tetragonal Ag6InSn in P4/mmm, No. 123, point defect Pb_{In}, 1 of 4 replaced; SevenNet-0 (machine-learned potential); substitution energy 0.4 eV
InAlO3 in R32, Pb substituting for In, 1 in 8; DFT-PBE (remark: doubtful: it includes the strain energy of another functional's geometry); substitution energy 2.6 eV
trigonal In2AlSb3 in P3m1, No. 156, point defect Mg_{In} (site 4 of 4), 1 of 12 replaced; DFT-PBEsol; substitution energy -0.1 eV
monoclinic Zn2VAsO7 in Cm, No. 8, point defect Br_{O} (site 3 of 5), 1 of 21 replaced; DFT-PBEsol; substitution energy 3.0 eV